As<sub>4</sub>Co<sub>3</sub>La<sub>2</sub>Mn in P-4m2 was studied in DFT (r2SCAN), where its spin polarisation near the Fermi level equals -29.40 % and its largest spin moment on one atom equals 3.827 μB.

Within BEEF-vdW, LaCo2Ga in P63/mmc is found to have a spin polarisation near the Fermi level of -46.31 % and a largest spin moment on one atom of 0.643 μB.

Within DFT (PBEsol), A-cerium(III) oxide (biaxial ε<sub>∥</sub> = -1.5%, (11-20) plane) is found to have a spin polarisation near the Fermi level of 92.92 %, a largest spin moment on one atom of 0.887 μB, an energy relative to the unstrained cell of 4.307 meV/atom and a mean in-plane stress, positive in tension of -2.860 GPa.

Within DFT (PBEsol), Bi<sub>2</sub>Mn<sub>6</sub>Ni in P-62m (biaxial ε<sub>∥</sub> = -3%, (10-10) plane) (remark: doubtful) is found to have a spin polarisation near the Fermi level of 20.85 %.

Within DFT (PBEsol), Ni<sub>2</sub>P<sub>2</sub>U in I4/mmm (+2.25% uniaxial strain parallel to [110]) is found to have a spin polarisation near the Fermi level of 44.69 %, a largest spin moment on one atom of 1.429 μB, an energy relative to the unstrained cell of 3.874 meV/atom and a uniaxial stress, positive in tension of 4.055 GPa.

Within DFT (r2SCAN), Fe<sub>3</sub>Hf<sub>4</sub>Rh in P4/mmm (remark: doubtful) is found to have a spin polarisation near the Fermi level of 39.98 %.

Hf<sub>2</sub>S<sub>6</sub>V in R-3 was studied in vdW-DF2, where its spin polarisation near the Fermi level equals 96.53 % and its largest spin moment on one atom equals 1.209 μB.

Pd2Co3Pt2Ni in I-4m2 (-1.5% biaxial strain in the (100) plane) was studied in hybrid DFT (HSE06), where its spin polarisation near the Fermi level equals -30.17 % and its largest spin moment on one atom equals 2.542 μB.

LuO<sub>6</sub>RuSr<sub>2</sub> in P4/mmm was studied in vdW-DF2 (remark: not the ground state; doubtful), where its spin polarisation near the Fermi level equals 46.58 %.

Within DFT (PBEsol), cubic ZrCuF6 in Fm-3m is found to have a spin polarisation near the Fermi level of -100 % and a largest spin moment on one atom of 0.780 μB.

Sc5Co4Si in P4/mmm was studied in vdW-DF-cx (remark: doubtful), where its spin polarisation near the Fermi level equals 30.79 %.

P3-NaS<sub>2</sub>V was studied in DFT (r2SCAN) (remark: not the ground state), where its spin polarisation near the Fermi level equals 100 %.

Within DFT (r2SCAN), AlNiO3 in R3c (remark: doubtful: two programs disagree under PBEsol) is found to have a spin polarisation near the Fermi level of 100 %.

Within DFT (r2SCAN), Al<sub>5</sub>Cu<sub>4</sub>Mn in P4/mmm (biaxial ε<sub>∥</sub> = -0.75%, (100) plane) is found to have a spin polarisation near the Fermi level of -12.71 % and a largest spin moment on one atom of 2.560 μB.

AlCoNiCu in Pmmm was studied in DFT (LDA), where its spin polarisation near the Fermi level equals -44.40 %.

IrMnO<sub>4</sub> in Pmc2<sub>1</sub> was studied in DFT (LDA) (remark: doubtful: differences from other cells or methods may come from unequal k-meshes, smearings or other settings), where its spin polarisation near the Fermi level equals 18.05 %.

Ba2MnMoO6 in P4/mmm was studied in hybrid DFT (HSE06) (remark: doubtful), where its spin polarisation near the Fermi level equals 37.34 %.

Within DFT (LDA), Co<sub>2</sub>HfSn in Pm-3m is found to have a spin polarisation near the Fermi level of -2.69 % and a largest spin moment on one atom of 0.084 μB.

Within DFT (LDA), CeAu2Ga2 in I4/mmm (with the lattice vectors of CeAu2Si2) is found to have a spin polarisation near the Fermi level of 53.55 %.

Co<sub>4</sub>Fe<sub>4</sub>NiPd in P4mm was studied in DFT (PBEsol) (remark: doubtful), where its spin polarisation near the Fermi level equals -52.30 %.

KNp2Se6 in Immm was studied in DFT (PBEsol), where its spin polarisation near the Fermi level equals 94.34 % and its largest spin moment on one atom equals 3.289 μB.

Within DFT (r2SCAN), Al4IrCeGe2 in P4/mmm is found to have a spin polarisation near the Fermi level of 64.52 % and a largest spin moment on one atom of 1.027 μB.

Within DFT (PBEsol), Fe<sub>8</sub>MnPdPt<sub>2</sub> in Amm2 (shear strain of +2.25% between the [001] and [010] directions) (remark: not the ground state) is found to have a spin polarisation near the Fermi level of -25.82 %, a largest spin moment on one atom of 3.116 μB, an energy relative to the unstrained cell of 0.005 meV/atom and a shear stress of -0.011 GPa.

Au<sub>5</sub>Ni<sub>4</sub> in I4/mmm was studied in WC (remark: doubtful), where its spin polarisation near the Fermi level equals -62.01 %.